Computed values

interstitial H near SiO2-covered polar faces of GaN, 4.8 Å into GaN from interface 2, N face (000-1) of GaN against SiO2, bonded to 1 N at charge +1 and to 3 Ga at charge -1 by HSE06 (remark: one site in one model; one charge is only metastable; this method missed its lab check; includes rebonding) -> vertical trap level above EV of GaN, charge state 0 → +1 0.00 eV, reorganisation energy released in charge state +1 after vertical charge transition from 0 3.80 eV, ΔQ between the relaxed geometries of charge states +1 and 0 7.9 amu^½ Å
a Ga vacancy near the interface of pseudomorphic Al0.5Ga0.5N on GaN(0001), 6.0 Å into the Al0.5Ga0.5N from interface 2, the N face, (000-1), of GaN against Al0.5Ga0.5N, at a site bonded to 4 N by HSE06 (remark: one site in one model; a metastable level; the defect moves or rebonds away from this site; this method missed its lab check; includes rebonding) -> vertical trap level above EV of GaN, charge state +3 → +2 1.93 eV, reorganisation energy released in charge state +2 after vertical charge transition from +3 1.10 eV, vertical trap level above EV of GaN, charge state +2 → +3 -0.40 eV, reorganisation energy released in charge state +3 after vertical charge transition from +2 1.23 eV, ΔQ between the relaxed geometries of charge states +3 and +2 13.3 amu^½ Å
interstitial H near Si3N4-covered polar faces of GaN, 5.4 Å into the GaN from interface 2, the N face, (000-1), of GaN against Si3N4, bonded to 1 Ga + 1 N at charge +1, bonded to 3 Ga at charge -1 by HSE06 (remark: one site in one model; one charge is only metastable; the H stays a proton, with its electrons on the stack's own atoms; this method missed its lab check) -> vertical trap level above EV of GaN, charge state 0 → +1 2.59 eV, reorganisation energy released in charge state +1 after vertical charge transition from 0 0.99 eV, ΔQ between the relaxed geometries of charge states +1 and 0 3.1 amu^½ Å
Ga vacancy near the interface of Al2O3 on GaN(0001), 4.2 Å into the GaN from interface 2 (N-face (000-1) GaN against Al2O3), site bonded to 4 N by HSE06 (remark: one site in one model; a metastable level; the defect moves or rebonds away from this site; includes a wider rearrangement of the stack; not converged with the cell's size; a broken-symmetry spin state; this method missed its lab check; includes rebonding) -> vertical trap level above EV of GaN, charge state +2 → +1 2.97 eV, reorganisation energy released in charge state +1 after vertical charge transition from +2 1.79 eV, ΔQ between the relaxed geometries of charge states +2 and +1 12.6 amu^½ Å
N vacancy near the heterointerface of Al0.25Ga0.75N grown pseudomorphically on GaN(0001), 0.9 Å into the GaN from interface 2 (N-face (000-1) GaN against Al0.25Ga0.75N), site bonded to 1 Al + 3 Ga by HSE06 (remark: one site in one model; a metastable level; this method missed its lab check) -> vertical trap level above EV of GaN, charge state +2 → +1 1.42 eV, reorganisation energy released in charge state +1 after vertical charge transition from +2 0.98 eV, vertical trap level above EV of GaN, charge state +1 → +2 -0.35 eV, reorganisation energy released in charge state +2 after vertical charge transition from +1 0.79 eV, ΔQ between the relaxed geometries of charge states +2 and +1 3.4 amu^½ Å
a Ga dangling bond (backed by three N) near the interface of HfO2 on GaN(0001), 0.7 Å into the GaN from interface 1, the Ga face, (0001), of GaN against HfO2 by HSE06 (remark: one site in one model; this method failed its lab check on Si and SiC) -> vertical trap level above EV of GaN, charge state 0 → +1 1.61 eV, reorganisation energy released in charge state +1 after vertical charge transition from 0 1.27 eV, ΔQ between the relaxed geometries of charge states +1 and 0 4.5 amu^½ Å